DFT results

NaBa2O [I4/mcm] was studied in PET-MAD, harmonic, on a structure that the potential relaxed and DFT didn't, where its frequency of the softest zone-centre optic mode with a machine-learning interatomic potential (negative when imaginary) equals 45 1/cm, its highest Γ-point phonon frequency without LO-TO splitting (machine-learning potential) equals 395 1/cm, its minimum phonon frequency over cell-doubling q-points with a machine-learned interatomic potential (negative values denote imaginary frequencies) equals 24 1/cm, its largest imaginary phonon frequency from a machine-learning potential (given as negative, 0 if none) equals 0 1/cm, its maximum phonon frequency (machine-learning potential) equals 396 1/cm and its mean phonon frequency ⟨ω⟩ (MLIP) equals 136 1/cm.

ScAgHg2 [Fm-3m] was studied in PET-OMAD, harmonic, on a structure that the potential relaxed and DFT didn't, where its frequency of the softest zone-centre optic mode with a machine-learning interatomic potential (negative when imaginary) equals 89 1/cm, its highest Γ-point phonon frequency without LO-TO splitting (machine-learning potential) equals 183 1/cm, its minimum phonon frequency over cell-doubling q-points with a machine-learned interatomic potential (negative values denote imaginary frequencies) equals -7 1/cm, its largest imaginary phonon frequency from a machine-learning potential (given as negative, 0 if none) equals -7 1/cm and its maximum phonon frequency (machine-learning potential) equals 194 1/cm.

Li4BH4Cl3 [P-4] was studied in a learned potential, harmonic, on a structure that the potential relaxed and DFT didn't, where its frequency of the softest zone-centre optic mode with a machine-learning interatomic potential (negative when imaginary) equals -202 1/cm, its highest Γ-point phonon frequency without LO-TO splitting (machine-learning potential) equals 2492 1/cm, its minimum phonon frequency over cell-doubling q-points with a machine-learned interatomic potential (negative values denote imaginary frequencies) equals -198 1/cm, its largest imaginary phonon frequency from a machine-learning potential (given as negative, 0 if none) equals -202 1/cm and its maximum phonon frequency (machine-learning potential) equals 2498 1/cm.

NaMgBeF5 [C2/c] (element: Na) was studied in a learned potential, harmonic, on a structure that the potential relaxed and DFT didn't, where its frequency of the softest zone-centre optic mode with a machine-learning interatomic potential (negative when imaginary) equals -17 1/cm, its highest Γ-point phonon frequency without LO-TO splitting (machine-learning potential) equals 861 1/cm, its minimum phonon frequency over cell-doubling q-points with a machine-learned interatomic potential (negative values denote imaginary frequencies) equals -34 1/cm, its largest imaginary phonon frequency from a machine-learning potential (given as negative, 0 if none) equals -34 1/cm and its maximum phonon frequency (machine-learning potential) equals 928 1/cm.

Sr2WO5 [Pna21] was studied in a learned potential, harmonic, on a structure that the potential relaxed and DFT didn't, where its frequency of the softest zone-centre optic mode with a machine-learning interatomic potential (negative when imaginary) equals -44 1/cm, its highest Γ-point phonon frequency without LO-TO splitting (machine-learning potential) equals 879 1/cm, its minimum phonon frequency over cell-doubling q-points with a machine-learned interatomic potential (negative values denote imaginary frequencies) equals -69 1/cm, its largest imaginary phonon frequency from a machine-learning potential (given as negative, 0 if none) equals -69 1/cm and its maximum phonon frequency (machine-learning potential) equals 882 1/cm.

SrIn6Pb2 [P4/mmm] (element: Sr) was studied in PET-MAD, harmonic (on a structure that the potential relaxed and DFT didn't), where its frequency of the softest zone-centre optic mode with a machine-learning interatomic potential (negative when imaginary) equals -20 1/cm, its highest Γ-point phonon frequency without LO-TO splitting (machine-learning potential) equals 167 1/cm, its minimum phonon frequency over cell-doubling q-points with a machine-learned interatomic potential (negative values denote imaginary frequencies) equals -22 1/cm, its largest imaginary phonon frequency from a machine-learning potential (given as negative, 0 if none) equals -22 1/cm and its maximum phonon frequency (machine-learning potential) equals 175 1/cm.

SrCdAsH [P3m1] was studied in a learned potential, harmonic, on a structure that the potential relaxed and DFT didn't, where its frequency of the softest zone-centre optic mode with a machine-learning interatomic potential (negative when imaginary) equals 104 1/cm, its highest Γ-point phonon frequency without LO-TO splitting (machine-learning potential) equals 1173 1/cm, its minimum phonon frequency over cell-doubling q-points with a machine-learned interatomic potential (negative values denote imaginary frequencies) equals 51 1/cm, its largest imaginary phonon frequency from a machine-learning potential (given as negative, 0 if none) equals 0 1/cm, its maximum phonon frequency (machine-learning potential) equals 1289 1/cm and its mean phonon frequency ⟨ω⟩ (MLIP) equals 315 1/cm.

Within a learned potential, harmonic, on a structure that the potential relaxed and DFT didn't, alpha-NaFeO2-type potassium bismuth disulfide is found to have a frequency of the softest zone-centre optic mode with a machine-learning interatomic potential (negative when imaginary) of 43 1/cm, a highest Γ-point phonon frequency without LO-TO splitting (machine-learning potential) of 256 1/cm, a minimum phonon frequency over cell-doubling q-points with a machine-learned interatomic potential (negative values denote imaginary frequencies) of 6 1/cm, a largest imaginary phonon frequency from a machine-learning potential (given as negative, 0 if none) of -17 1/cm and a maximum phonon frequency (machine-learning potential) of 267 1/cm.